DFT results

Within PET-MAD-S 1.6 (machine-learned potential), Mo2BC2 [Imm2, no. 44] is found to have a Debye characteristic temperature from elastic data of 628.9 K.
Within PET-MAD-S 1.6 (machine-learned potential), OsRuAl4 [Pmc2_1, no. 26] (m/n superlattice, m = 1, n = 1) is found to have a Debye characteristic temperature from elastic data of 494.3 K.
Within PET-OMat-S+D3(BJ) (machine-learned potential), AgCuAlGaSe2Te2 [C2] (1 + 1 superlattice) is found to have a Debye characteristic temperature from elastic data of 212.7 K.
Within r2SCAN, YScN2 [P4/nmm, no. 129] (m/n superlattice, m = 2, n = 2) is found to have a Debye characteristic temperature from elastic data of 728.3 K.